## monoclinic hafnium oxide, vanadium replacing Hf, charge +2, spin 1/2, about C1 symmetry
DD-PBE0 on HSE06 geometries results
remark: a lower, rearranged state exists
total net spin on hafnium atoms: -0.03 electrons
total net spin on oxygen atoms: 1.05 electrons
total net spin on vanadium atoms: -0.02 electrons

## (101)-oriented alpha-cristobalite SiO2 with a silanol number of 4.9 OH/nm2 (all single silanols), reaction Ge-O-H* + Zr(NMe2)4 → Ge-O-Zr(NMe2)3* + HNMe2 (next cycle's ligand exchange; following O-H* + GeCl4 → O-GeCl3* + HCl and then O-GeCl3* + H2O → O-GeCl2(OH)* + HCl and then O-GeCl2(OH)* + H2O → O-GeCl(OH)2* + HCl and then O-GeCl(OH)2* + H2O → O-Ge(OH)3* + HCl; the grafted Ge is bonded to one O of the surface), 1.63 nm² cell
HSE06-D3(BJ)//r2SCAN+rVV10 results
remark: not checked against measurements
E(pre-reaction complex) − E(surface) − E(gas-phase reactant): -1.53 eV
reaction energy after byproduct desorption, relative to the separated reactants: -1.41 eV
energy of reaction ΔEr at the most favourable site studied (reactants and products both separated): -1.57 eV
relative energy of the adsorbed product state before desorption (separated reactants = 0): -2.00 eV
desorption energy of the gas-phase product: 0.59 eV

## H interstitial in low-density amorphous InGaZnO4 (4.75 g/cm³), 168-atom sample no. 7
HSE06 + transition-state theory with r2SCAN prefactors results
remark: a learned potential made the glass; the activation energy is too high, to judge by measurements
base-10 logarithm of the defect diffusivity in cm²/s at 100 °C, Fermi energy at the conduction band edge, with trapping at charge -1: -19.5
base-10 logarithm of the defect diffusivity in cm²/s at 200 °C, Fermi energy at the conduction band edge, with trapping at charge -1: -15.8
base-10 logarithm of the defect diffusivity in cm²/s at 300 °C, Fermi energy at the conduction band edge, with trapping at charge -1: -13.4
base-10 logarithm of the defect diffusivity in cm²/s at 400 °C, Fermi energy at the conduction band edge, with trapping at charge -1: -11.7

## clean Rh(111) surface after uptake of 12.1 N atoms/nm², reaction NH3(g) → N(surface) + 3/2 H2(g), 0.75 nm² cell
RPBE//r2SCAN+rVV10 results
remark: r2SCAN+rVV10 missed its lab check; a rebuilt layer, which a real surface needn't reach; r2SCAN+rVV10's magnetism here may be an artefact
integral reaction energy at this coverage, averaged from zero coverage: 1.59 eV

## Cu (Fm-3m), adsorbed atomic Br on the (100) surface, unreconstructed, with the step along [011], on the vicinal (9 -1 1) surface with terraces 11.4 Å wide, one Br per 7.6 Å of step, with Br at the step, bonded to 2 Cu of the step's edge
RPBE on rescaled PBEsol geometries results
remark: not checked against measurements
ΔE vs. lowest-energy terrace site: -0.17 eV

## amorphous Ga-Zn oxide (Ga:Zn = 1:5), Ga atom (bonded to 4 O; 2.87 Å from the defect) at an O vacancy (charge +2; the missing O was bonded to 2 Ga and 1 Zn; nearest metals Zn at 2.3 Å, Ga at 2.9 Å, Ga at 2.9 Å, Zn at 3.0 Å and Zn at 3.2 Å)
HSE06 on r2SCAN geometries results
remark: such values missed their lab check; a learned potential made the glass; includes a lasting rearrangement of the glass
NQCC C_Q for Ga-71: 16.0 MHz

## amorphous oxide with a metal composition of In:Ga:Zn = 2:1:1, O atom (bonded to 1 In, 1 Ga and 1 Zn; 2.67 Å from the defect) at interstitial H (charge -1; as a hydroxyl; nearest metals Ga at 2.4 Å, In at 2.5 Å, Ga at 2.7 Å, Zn at 2.7 Å and In at 2.7 Å)
r²SCAN results
remark: not checked against measurements; a learned potential made the glass; metals trap two of the electrons, and in HSE06 such forms are almost never as stable as charge +1; includes a lasting rearrangement of the glass; without the cell's charged background, about 0.2 eV higher per unit of positive charge; with the core hole its sign may differ
O 1s binding energy shift in the initial-state approximation, relative to the O mean in the pristine film: -0.11 eV
initial-state contribution to the O 1s binding energy shift, referenced to the same atom with no defect present: -0.03 eV

## surface reaction Al(CH3CH(CH2)CH3)2(ads) + TiI4(ads) → Al(CH3CH(CH2)CH3)2I(ads) + TiI3(ads) on Al-terminated Al3Ti(110)
rev-vdW-DF2 results
remark: this method puts whole depositions too far uphill
ΔE_rxn (species adsorbed separately): 0.05 eV